DFT results

Y3SbP2 (space group P-3m1)
functional: r²SCAN
centroid of the occupied P 3p PDOS (EF = 0): -2.60 eV

In2GaBi (space group P4/mmm)
functional: r2SCAN+rVV10
centroid of the occupied Ga 4p PDOS (EF = 0): -3.75 eV
6s-projected electron count per Bi site in the occupied bands: 1.8
centroid of the occupied Bi 6s PDOS (EF = 0): -10.74 eV
6p-projected electron count per Bi site in the occupied bands: 3.0
centroid of the occupied Bi 6p PDOS (EF = 0): -2.87 eV

thorium diarsenide (ThAs2) (space group Pnma)
functional: r²SCAN
centroid of the occupied As 4p PDOS (EF = 0): -2.67 eV

TlV3S5 (space group C2/m)
functional: r²SCAN
centroid of the occupied S 3p PDOS (EF = 0): -3.79 eV

Ac4AuS7 (space group C2/m)
functional: r2SCAN+rVV10
centroid of the occupied S 3p PDOS (EF = 0): -2.81 eV

Cr2GeTe6 (space group P-31m)
functional: r2SCAN+rVV10
centroid of the occupied Te 5s PDOS (EF = 0): -11.11 eV
5p-projected electron count per Te site in the occupied bands: 4.2
centroid of the occupied Te 5p PDOS (EF = 0): -2.72 eV

Y2PdAs2 (space group P63mc)
functional: r²SCAN
centroid of the occupied As 4p PDOS (EF = 0): -3.23 eV

Y3GeSe2 (space group P-3m1)
functional: r²SCAN
centroid of the occupied Se 4p PDOS (EF = 0): -4.92 eV

La3TlC (space group Pm-3m)
functional: r²SCAN
centroid of the occupied Tl 6p PDOS (EF = 0): -0.81 eV
2p-projected electron count per C site in the occupied bands: 3.1
centroid of the occupied C 2p PDOS (EF = 0): -1.66 eV

Bi4As3Se (space group Pm)
functional: r2SCAN+rVV10
centroid of the occupied As 4p PDOS (EF = 0): -3.26 eV
4p-projected electron count per Se site in the occupied bands: 4.5
centroid of the occupied Se 4p PDOS (EF = 0): -3.73 eV

In4 Ir1 S2 (space group C2/m)
functional: r2SCAN+rVV10
centroid of the occupied S 3p PDOS (EF = 0): -3.61 eV

Cr2 Ge1 Te6 Tl2 (space group C2/m)
functional: r2SCAN+rVV10
centroid of the occupied Ge 4s PDOS (EF = 0): -7.81 eV
4p-projected electron count per Ge site in the occupied bands: 2.3
5s-projected electron count per Te site in the occupied bands: 1.8
centroid of the occupied Te 5s PDOS (EF = 0): -11.04 eV
5p-projected electron count per Te site in the occupied bands: 4.3
centroid of the occupied Te 5p PDOS (EF = 0): -2.50 eV

indium bismuthide (InBi) (space group P6_3mc)
functional: r2SCAN+rVV10
centroid of the occupied Bi 6p PDOS (EF = 0): -2.54 eV

In1 Li2 Mn1 S4 (space group P2/m)
functional: r²SCAN
centroid of the occupied S 3p PDOS (EF = 0): -2.91 eV

C2 Sb1 Sc4 Zn1 (space group P-6m2)
functional: r²SCAN
centroid of the occupied Sb 5s PDOS (EF = 0): -9.72 eV
5p-projected electron count per Sb site in the occupied bands: 3.6
centroid of the occupied Sb 5p PDOS (EF = 0): -3.24 eV

Cu1 La2 S4 (space group P2_1/m)
functional: r²SCAN
centroid of the occupied S 3p PDOS (EF = 0): -3.26 eV

Ga2 Hg2 I7 (space group P1)
functional: r2SCAN+rVV10
centroid of the occupied I 5p PDOS (EF = 0): -2.66 eV

Se4 Sn1 Y5 (space group I4/m)
functional: r2SCAN+rVV10
centroid of the occupied Se 4p PDOS (EF = 0): -5.10 eV

Be1 Mn1 Te3 Tl1 (space group Cmcm)
functional: r2SCAN+rVV10
centroid of the occupied Te 5s PDOS (EF = 0): -11.09 eV
5p-projected electron count per Te site in the occupied bands: 4.4
centroid of the occupied Te 5p PDOS (EF = 0): -2.60 eV

La1 S3 Sc2 (space group P-3m1)
functional: r²SCAN
centroid of the occupied S 3p PDOS (EF = 0): -5.21 eV

AuSnIrSe3 (space group Cmcm)
functional: r²SCAN
centroid of the occupied Ir 5d PDOS (EF = 0): -2.90 eV
4p-projected electron count per Se site in the occupied bands: 4.4
centroid of the occupied Se 4p PDOS (EF = 0): -3.75 eV

Ge1 Sb4 Se4 (space group P-3m1)
functional: r2SCAN+rVV10
centroid of the occupied Sb 5p PDOS (EF = 0): -3.79 eV
4p-projected electron count per Se site in the occupied bands: 4.4
centroid of the occupied Se 4p PDOS (EF = 0): -3.64 eV

Cu2 Se5 Te2 (space group C2/m)
functional: r2SCAN+rVV10
centroid of the occupied Se 4p PDOS (EF = 0): -3.47 eV

Si1 Te5 Y6 (space group C2/m)
functional: r2SCAN+rVV10
centroid of the occupied Te 5p PDOS (EF = 0): -4.30 eV